First-principles data

hexagonal lanthana (space group P-3m1), point defect C_O, lattice site of multiplicity 1 and Wyckoff letter a, bonded to 6 La and 6 O, bond lengths averaging 2.94 Å by DFT-HSE06 (remark: r2SCAN misplaces the host's 4f levels; an unsure finite-size correction; the host's gap may be too narrow) -> ε(4+/6+) − Ev 2.27 eV, Ec − ε(4+/6+) 3.00 eV
HfSiO4 (space group I41/amd), interstitial P by r²SCAN with HSE06 band edges (remark: a lower state may be missing; an unsure finite-size correction; the host's gap may be too narrow) -> ε(3+/5+) − Ev 2.58 eV, Ec − ε(3+/5+) 4.66 eV, ε(+/3+) − Ev 3.70 eV, Ec − ε(+/3+) 3.54 eV
InGaZnO4 (space group P2/m), Al on Ga's site next to N on O's site, with its cations ordered, in its lowest form at each charge by DFT-r2SCAN (remark: the pair may not be bound; its two charges lie on unlike sites or axes; not checked against measurements) -> ε(0/2+) − Ev 0.05 eV, dε(+2/0)/dP, referenced to the VBM -35 meV/GPa, pressure dependence of the (+2/0) level depth below EC, d(EC − ET)/dP 54 meV/GPa
sulfur substituting for tungsten in a free-standing 2H Janus WSSe single layer by DFT-HSE06 (remark: such values missed their lab check) -> ε(0/+) − Ev 0.22 eV, Ec − ε(0/+) 2.02 eV, CTL (+1/0) w.r.t. vacuum -5.59 eV, ε(-/0) − Ev 1.48 eV, Ec − ε(-/0) 0.76 eV, CTL (0/-1) w.r.t. vacuum -4.34 eV
interstitial O in amorphous In2O3, at a site where it rests at charge 0 as a peroxide ion, with O bonded to In at 2.13 Å, and O bonded to In at 2.11 Å, In at 2.17 Å by DFT-HSE06 (remark: a learned potential made the glass; not checked against measurements, and a related check on crystals missed; one site in one model; includes a lasting rearrangement of the glass) -> ε(2-/0) − Ev 1.58 eV
nitrogen substituting for oxygen in amorphous indium zinc oxide with In:Zn = 1:1, nearest neighbors of the original O atom: Zn (1.95 Å), In (2.07 Å), Zn (2.08 Å), In (2.14 Å) by DFT-HSE06 (remark: a learned potential made the glass; not checked against measurements, and a related check on crystals missed; one site in one model) -> ε(-/+) − Ev 1.00 eV
GeAsSe (space group Pnna), point defect H_Se by DFT-HSE06 (remark: a charge may not be stable; this method missed its lab check) -> ε(0/+) − Ev 1.11 eV, Ec − ε(0/+) 1.20 eV, ε(-/0) − Ev 1.31 eV, Ec − ε(-/0) 1.00 eV
alpha-silicon nitride, point defect Br_N, Wyckoff position 6c, coordinated by 3 Si at an average distance of 1.73 Å by DD-RSH-CAM -> ε(0/2+) − Ev 3.78 eV, Ec − ε(0/2+) 3.47 eV
alpha-Al2O3 (space group R-3c), interstitial Cu, in its lowest form at each charge by DD-r²SCAN (remark: not checked against measurements) -> ε(2+/3+) − Ev 1.63 eV, dε(+3/+2)/dP, referenced to the VBM -13 meV/GPa, pressure dependence of the (+3/+2) level depth below EC, d(EC − ET)/dP 63 meV/GPa
α-aluminium fluoride (space group R-3c), point defect Be_Al by DD-RSH-CAM (remark: a lower state may be missing; the host's gap may be too wide; this method missed its lab check) -> ε(+/3+) − Ev 2.81 eV, Ec − ε(+/3+) 12.71 eV, ε(0/+) − Ev 4.52 eV, Ec − ε(0/+) 10.99 eV, ε(-/0) − Ev 5.26 eV, Ec − ε(-/0) 10.26 eV
Ta substitutional at the W site of freestanding single-layer 2H-WSe2 by rev-vdW-DF2 (remark: depends on the cell's size; a carrier spreads over the cell; such values missed their lab check) -> ε(-/0) − Ev 0.44 eV, Ec − ε(-/0) 1.16 eV, CTL (0/-1) w.r.t. vacuum -4.88 eV
cubic dysprosia, point defect Cl_O by DFT-HSE06 (remark: a lower state may be missing; a charge may not be stable; the host's gap may be too narrow; this method missed its lab check; 4f levels left out) -> ε(-/0) − Ev 5.45 eV, Ec − ε(-/0) 0.02 eV
wurtzite gallium(III) nitride (space group P6_3mc), point defect Si_N by DFT-HSE06 (remark: the host's gap may be too narrow; not checked against measurements) -> ε(+/3+) − Ev 0.84 eV, Ec − ε(+/3+) 2.37 eV, ε(0/+) − Ev 1.21 eV, Ec − ε(0/+) 2.01 eV, ε(-/0) − Ev 1.73 eV, Ec − ε(-/0) 1.48 eV; vs experimental value: GaN (P63mc): defect level below the conduction band 28.8 meV, or 0.0288 eV (for Si, donor, tentative impurity identification, optical measurements), defect level above the valence band 224 meV (for Si, acceptor on N site, low concentration); GaN (wurtzite, P63mc): defect level below the conduction band 29 meV (for Si, donor, infrared spectroscopy), defect level above the valence band 0.19 eV (for Si, deep acceptor, N site)
4H-silicon carbide (space group P6_3mc), O_C–P_Si pair, ground-state structure at each charge state q by DD-r²SCAN (remark: the pair may not be bound; not checked against measurements) -> ε(2+/3+) − Ev 0.27 eV, dε(+3/+2)/dP, referenced to the VBM 7 meV/GPa, pressure dependence of the (+3/+2) level depth below EC, d(EC − ET)/dP -4 meV/GPa
rutile germania (space group P4_2/mnm), point defect As_O by G₀W₀@r²SCAN + r²SCAN relaxation energies (remark: the host's gap may be too narrow; the carriers probably lie mostly on the host's atoms; not converged with the cell's size; not checked against measurements) -> ε(0/+) − Ev 2.97 eV, ε(-/0) − Ev 3.85 eV
2H-molybdenum disulphide, point defect Fe_i by G₀W₀@r²SCAN + r²SCAN+rVV10 relaxation energies (remark: a lower state may be missing; less sure for a partly filled d or f shell; a charge may not be stable; not converged with the cell's size; not checked against measurements) -> ε(2-/-) − Ev 1.40 eV
zinc-blende cadmium telluride, point defect H_i, ground-state structure at each charge state q by DFT-r2SCAN (remark: not checked against measurements) -> ε(-/+) − Ev 1.02 eV, dε(+1/-1)/dP, referenced to the VBM -69 meV/GPa, pressure dependence of the (+1/-1) level depth below EC, d(EC − ET)/dP 149 meV/GPa
B1 magnesia, point defect Na_Mg by DD-RSH-CAM (remark: a lower state may be missing; the host's gap may be too wide; this method missed its lab check) -> ε(-/0) − Ev 1.77 eV, Ec − ε(-/0) 6.76 eV
wurtzite indium(III) nitride, point defect Co_i by r²SCAN with HSE06 band edges (remark: an unsure finite-size correction; a lower state may be missing; less sure for a partly filled d or f shell; a charge may not be stable; this method missed its lab check) -> ε(2+/3+) − Ev 0.06 eV, Ec − ε(2+/3+) 0.62 eV
substitutional N on the W site in freestanding WSi2N4 monolayer by DFT-HSE06 (remark: a charge is only barely stable; such values missed their lab check) -> ε(2-/-) − Ev 2.57 eV, Ec − ε(2-/-) 0.06 eV, CTL (-1/-2) w.r.t. vacuum -2.91 eV
extra Mo atom in OSG (SiCOH) with a CH3:Si ratio of 1:3, averaged over the lowest-energy site in each cell by HSE06 on r²SCAN geometries (remark: not checked against measurements; the glass is a bond-switching model) -> ε(+/2+) − Ev 2.75 eV, ε(0/+) − Ev 4.36 eV
zinc-blende InAs (space group F-43m), Rh on In's site by DD-RSH-CAM (remark: spin-orbit coupling matters here, and is left out; less sure for a partly filled d or f shell; a lower state may be missing; this method missed its lab check) -> ε(0/+) − Ev 0.33 eV, Ec − ε(0/+) 0.21 eV
β-gallium(III) oxide, point defect C_i, spin-polarized, total moment 1 μB at charge state -1 and 0 μB at charge state -2 by DD-r²SCAN -> ε(2-/-) − Ev 4.54 eV, Ec − ε(2-/-) 1.00 eV
substitutional defect Ti_Pt in an unsupported 1T-PtSe2 sheet one monolayer thick by r²SCAN+rVV10 with spin–orbit coupling (remark: such values missed their lab check) -> ε(0/+) − Ev -0.31 eV, Ec − ε(0/+) 1.70 eV, CTL (+1/0) w.r.t. vacuum -6.06 eV, ε(-/0) − Ev 1.52 eV, Ec − ε(-/0) -0.12 eV, CTL (0/-1) w.r.t. vacuum -4.23 eV
beta-molybdenum disilicide (space group P6_222), point defect As_Si by HSE06 + a hydrogenic model with r²SCAN's band mass (remark: an unsure finite-size correction; this method missed its lab check) -> ε(0/+) − Ev 0.54 eV, Ec − ε(0/+) 0.00 eV
diamond-cubic germanium, point defect F_i by DD-RSH-CAM (remark: an unsure finite-size correction; a charge may not be stable; a lower state may be missing; spin-orbit coupling matters here, and is left out; this method missed its lab check) -> ε(-/+) − Ev 0.07 eV, Ec − ε(-/+) 0.64 eV
Y substitutional at the Mo site of freestanding single-layer 2H-MoSe2 by DFT-HSE06 (remark: such values missed their lab check) -> ε(0/+) − Ev -0.12 eV, Ec − ε(0/+) 2.09 eV, CTL (+1/0) w.r.t. vacuum -5.84 eV, ε(-/0) − Ev 0.93 eV, Ec − ε(-/0) 1.05 eV, CTL (0/-1) w.r.t. vacuum -4.79 eV
monoclinic hafnia, point defect Hg_Hf, spin-polarized, total moment 1 μB at charge state +1 and 0 μB at charge state 0 by DFT-HSE06 -> ε(0/+) − Ev 1.06 eV, Ec − ε(0/+) 4.66 eV
sinoite (disilicon dinitride oxide), point defect Mn_i by r²SCAN with HSE06 band edges (remark: a lower state may be missing; less sure for a partly filled d or f shell; the host's gap may be too narrow) -> ε(-/+) − Ev 4.69 eV, Ec − ε(-/+) 1.92 eV
amorphous Na2Si2O5 with one added Ag atom, averaged over the lowest-energy site in each cell by HSE06 on r²SCAN geometries (remark: not checked against measurements; a learned potential made the glass) -> ε(+/2+) − Ev 0.29 eV, ε(0/+) − Ev 4.05 eV, ε(-/0) − Ev 4.28 eV
zircon (ZrSiO4), point defect Sc_Zr by DFT-HSE06 (remark: less sure for a partly filled d or f shell; the host's gap may be too narrow; not checked against measurements) -> ε(-/+) − Ev 0.59 eV, Ec − ε(-/+) 5.86 eV
baddeleyite (zirconium dioxide), point defect Os_Zr, M_tot = 1 μ_B at q = -3, M_tot = 0 μ_B at q = -4, metastable state at q = -3 by DFT-r2SCAN (remark: one charge is never the lowest (negative U); this method missed its lab check) -> ε(4-/3-) − Ev 3.33 eV, Ec − ε(4-/3-) 0.82 eV